DFT results

RuIrCo3 in Cm; DFT-LDA; mean density of states in a window of roughly ±0.4 eV centred on E_F 1.522 states/eV per atom; spin polarization P close to the Fermi level -1.54 %; maximum site-projected spin moment 0.530 μB
PbGe11 in P3m1, neutral vacancy on the Ge sublattice (site 5 of 11), 48-atom cell; GGA-PBE; mean density of states in a window of roughly ±0.4 eV centred on E_F 0.159 states/eV per atom
face-centered cubic Ag; revPBE; mean density of states in a window of roughly ±0.4 eV centred on E_F 0.296 states/eV per atom
Ba2NbRuO6 in Fm-3m, substitutional La on the Ba site, 1 in 8; r2SCAN meta-GGA (remark: doubtful); mean density of states in a window of roughly ±0.4 eV centred on E_F 0.250 states/eV per atom; spin polarization P close to the Fermi level -82.85 %
AlIn in R-3m, substitutional Zn on the In site, 1 in 16; PW91 (remark: doubtful: the k-mesh, or the interpolation on it, may be too coarse); mean density of states in a window of roughly ±0.4 eV centred on E_F 0.349 states/eV per atom
MoSiC2 in P3m1; PW91; mean density of states in a window of roughly ±0.4 eV centred on E_F 0.404 states/eV per atom
SrPt2 in Fd-3m; GGA-PBEsol; mean density of states in a window of roughly ±0.4 eV centred on E_F 0.567 states/eV per atom
TaW2MoSe8 in Pmm2; GGA-PBE; mean density of states in a window of roughly ±0.4 eV centred on E_F 0.255 states/eV per atom
cubic Laves phase YAl2; DFT-LDA; mean density of states in a window of roughly ±0.4 eV centred on E_F 0.534 states/eV per atom
YTiZr2 in P3m1; GGA-PBE; mean density of states in a window of roughly ±0.4 eV centred on E_F 1.328 states/eV per atom
WMoC in Pnc2, F substituting for C (next to 4 Mo and 2 W), 25% F; r2SCAN+rVV10; mean density of states in a window of roughly ±0.4 eV centred on E_F 0.574 states/eV per atom
Mo2V2Se3Te5 in Pm; DFT-LDA; mean density of states in a window of roughly ±0.4 eV centred on E_F 0.494 states/eV per atom
Ta2TiMoS8 in Pmm2, neutral Ta vacancy (site 2 of 2), 24-atom cell; optB88-vdW; mean density of states in a window of roughly ±0.4 eV centred on E_F 0.585 states/eV per atom
VMnAlC in P-6m2, Sn substituting for Al (next to 6 Al and 6 Mn), 25% Sn; GGA-PBE; mean density of states in a window of roughly ±0.4 eV centred on E_F 0.775 states/eV per atom; spin polarization P close to the Fermi level 4.22 %; total spin moment per cell 5.888 μB; maximum site-projected spin moment 1.502 μB
Ca3Hf3Sn2C2 in P-4m2; optB88-vdW (remark: doubtful: the average over energy may be far from the value at the Fermi level itself, and can even change the other way); mean density of states in a window of roughly ±0.4 eV centred on E_F 0.479 states/eV per atom
Sn2GeSi in Pmm2, substitutional As on the Sn site (next to 2 Ge and 2 Sn), under +0.5% of biaxial strain in the (001) plane ({001} on the underlying tetragonal axes), 25% As; r2SCAN+SOC; mean density of states in a window of roughly ±0.4 eV centred on E_F 0.324 states/eV per atom
Li2AgIn in F-43m; rev-vdW-DF2; mean density of states in a window of roughly ±0.4 eV centred on E_F 0.334 states/eV per atom
B19 TiPt in Pmma, neutral Pt vacancy, 32-atom cell; GGA-PBE; mean density of states in a window of roughly ±0.4 eV centred on E_F 1.057 states/eV per atom
CuO in P42/mmc; PW91; mean density of states in a window of roughly ±0.4 eV centred on E_F 0.568 states/eV per atom
ZrCl3 in P63/mcm, substitutional Hf on the Zr site, 25% Hf; revPBE; mean density of states in a window of roughly ±0.4 eV centred on E_F 0.298 states/eV per atom
PtAu in R-3m, neutral interstitial N atom, 32-atom cell; GGA-PBE; mean density of states in a window of roughly ±0.4 eV centred on E_F 0.564 states/eV per atom
Ti4S4TeSe3 in P3m1; RPBE; mean density of states in a window of roughly ±0.4 eV centred on E_F 0.318 states/eV per atom
LiFe6Ge4 in R-3m; r2SCAN+rVV10; mean density of states in a window of roughly ±0.4 eV centred on E_F 0.449 states/eV per atom; spin polarization P close to the Fermi level -17.00 %; maximum site-projected spin moment 2.385 μB
FeAg3 in Pm-3m; GGA-PBE (remark: not the ground state); mean density of states in a window of roughly ±0.4 eV centred on E_F 1.192 states/eV per atom; spin polarization P close to the Fermi level -75.62 %; maximum site-projected spin moment 2.951 μB
SrPd3O4 in Pm-3n, neutral vacancy on the Sr sublattice, 32-atom cell; GGA-PBEsol; mean density of states in a window of roughly ±0.4 eV centred on E_F 0.499 states/eV per atom
fluorite-type Al2Cu, neutral antisite Al on the Cu sublattice, 24-atom cell; GGA-PBEsol; mean density of states in a window of roughly ±0.4 eV centred on E_F 0.268 states/eV per atom
PtNiTe2 in R3m; PBE+D3(BJ); mean density of states in a window of roughly ±0.4 eV centred on E_F 0.510 states/eV per atom
Nb2WCo9 in R3m; RPBE; mean density of states in a window of roughly ±0.4 eV centred on E_F 0.936 states/eV per atom
beta-MoB in Cmcm, neutral vacancy on the B sublattice, 28-atom cell; r2SCAN meta-GGA; mean density of states in a window of roughly ±0.4 eV centred on E_F 0.406 states/eV per atom
LuNi2B2C in I4/mmm; WC (remark: doubtful: the average over energy may be far from the value at the Fermi level itself, and can even change the other way); mean density of states in a window of roughly ±0.4 eV centred on E_F 0.393 states/eV per atom
orthorhombic RuB2, neutral interstitial H atom, 24-atom cell; revTPSS; mean density of states in a window of roughly ±0.4 eV centred on E_F 0.283 states/eV per atom
Sc6CdIn in P-6m2, substitutional Ta on the Sc site (site 2 of 2), 1 in 18; GGA-PBE (remark: doubtful: the average over energy may be far from the value at the Fermi level itself, and can even change the other way); mean density of states in a window of roughly ±0.4 eV centred on E_F 1.298 states/eV per atom